Calculated properties

La₆SnTe₇(102) surface (P2₁, #4) was studied in r2SCAN (remark: on (102), next to La and Sn), where its energy barrier for H₂ dissociation from the molecularly adsorbed state (r²SCAN) equals 0.10 eV, its H₂ dissociation TS energy (r2SCAN) equals -0.10 eV and its E_ads(dissociated H₂, adjacent fragments, r2SCAN) equals -0.60 eV.
The (0001) surface of Y5Si3 (P63/mcm) was studied in r2SCAN (remark: on (0001), next to Y), where its energy barrier for H₂ dissociation from the molecularly adsorbed state (r²SCAN) equals 0.00 eV and its H₂ dissociation TS energy (r2SCAN) equals -0.15 eV.